First-principles data

Formula & Space group & Method & Result \\
\hline
ScFe2NiC & P4/mmm & DFT-r2SCAN & product of resistivity and electron mean free path along the least favourable axis 36.0 ×10⁻¹⁶ Ω m² \\
Rb$_{3}$Co$_{2}$Cl$_{8}$ & R$\bar{3}$m, No. 166 & r²SCAN+U+rVV10 & Co 3d contribution to N(E$_{F}$) in states per eV per Co atom 2.15; Cl 3p contribution to N(E$_{F}$) in states per eV per Cl atom 0.37 \\
CeRuAsO & P4/nmm, No. 129 & DFT-r2SCAN & average Ce Bader charge 2.02 e; average Ru Bader charge -0.24 e; average As Bader charge -0.46 e; average O Bader charge -1.32 e \\
Pd$_{5}$SnAs & P4/mmm, No. 123 & DFT-r2SCAN & C$_{11}$ 205 GPa; C$_{12}$ 141 GPa; C$_{13}$ 136 GPa; C$_{33}$ 206 GPa; C$_{44}$ 50.3 GPa; C$_{66}$ 36.2 GPa \\
Cd(SeH)Br & C2/m, No. 12 & r²SCAN with spin–orbit coupling & VB spin splitting 0.00 meV; valence-band spin-splitting strength α$_{v}$ 0.00 eV Å; conduction band spin-splitting energy 0.00 meV; conduction-band spin-splitting constant α 0.00 eV Å \\
La$_{3}$Ir$_{2}$PtSn$_{3}$ & P$\bar{6}$2m, No. 189 & DFT-r2SCAN & ΔH$_{f}$ -0.96 eV per atom \\
BaCuBr$_{5}$ & C2/c, No. 15 & DFT-HSE06 & calculated smallest direct band-gap energy E$_{g}$,dir 1.14 eV; calculated E$_{gap}$ with SO coupling 0.60 eV \\
NaAlSe$_{2}$ & I4/mcm, No. 140 & DFT-r2SCAN & mean Na Bader volume 10.3 Å^3; mean Al Bader volume 6.1 Å^3; mean Se Bader volume 38.0 Å^3 \\